DFT results

Within r²SCAN+rVV10, Co2Ga2Se5 (P-3m1) (at 3 GPa) is found to have a spin polarization P close to the Fermi level of 99.37 % and a maximum local spin moment of 1.148 μB. HfFePd₆ (No. 123) was studied in HSE03 (remark: not the ground state), where its spin polarization P close to the Fermi level equals -11.86 % and its maximum local spin moment equals 3.898 μB. Within DFT (PBEsol), Mn₅V₃ (No. 65) is found to have a spin polarization P close to the Fermi level of 58.49 % and a maximum local spin moment of 1.732 μB. Within r2SCAN meta-GGA, Co4Pd3Ir (Immm) is found to have a spin polarization P close to the Fermi level of -57.35 % and a maximum local spin moment of 2.122 μB. Within rMS-RPBEl, Sc2FeVO6 (R3) (-2.4% biaxial strain in the (0001) plane, other dimensions held) is found to have a spin polarization P close to the Fermi level of -13.43 % and a maximum local spin moment of 2.606 μB. Within TM, ordered RbMo₀.₅W₀.₅Cl₆ (No. 166) is found to have a spin polarization P close to the Fermi level of 75.15 % and a maximum local spin moment of 1.185 μB. MoPt₂Se₄Te₂ (No. 8) was studied in BEEF-vdW, where its spin polarization P close to the Fermi level equals -11.74 % and its maximum local spin moment equals 0.727 μB. CuAgIrBr₆ (No. 146) was studied in optPBE-vdW (remark: doubtful: the smearing may have much effect on the result), where its spin polarization P close to the Fermi level equals -39.62 % and its maximum local spin moment equals 0.304 μB. YRu₃AlSb (No. 187) was studied in HSEsol, where its spin polarization P close to the Fermi level equals -22.34 % and its maximum local spin moment equals 0.484 μB. Within DFT (PBEsol), PtFe₆Ni₇ (No. 123) (at 4.5 GPa) is found to have a spin polarization P close to the Fermi level of -27.77 % and a maximum local spin moment of 2.569 μB. Within r2SCAN meta-GGA, La₂Ni₃MnSi₄ (No. 115) (on the lattice of La2Ni3MnGe4) (remark: doubtful) is found to have a spin polarization P close to the Fermi level of 1.55 %. Within DFT (PBEsol), Cr₅Ir (No. 123) is found to have a spin polarization P close to the Fermi level of 6.79 % and a maximum local spin moment of 0.413 μB. Within r²SCAN+D3(BJ), ordered TiVS₀.₅Se₃.₅ (No. 156) (on the lattice of Ti2Mo2SSe7) is found to have a spin polarization P close to the Fermi level of 10.41 % and a maximum local spin moment of 1.143 μB. Sc₃CoPt₂ (No. 123) (+1.5% biaxial strain in the (001) plane, other dimensions held) was studied in DFT-LDA (remark: doubtful), where its spin polarization P close to the Fermi level equals -5.31 % and its maximum local spin moment equals 0.285 μB. Within DFT (PBEsol), Cr3Fe (Cmcm) (-2.4% biaxial strain in the (001) plane) is found to have a spin polarization P close to the Fermi level of 49.75 %, a maximum local spin moment of 1.043 μB, an elastic strain energy of 19.92 meV per atom and a mean biaxial stress (tension positive) of -12.38 GPa. Fe₅Ni₇ (No. 12) was studied in DFT (PBEsol), where its spin polarization P close to the Fermi level equals -48.72 % and its maximum local spin moment equals 2.662 μB.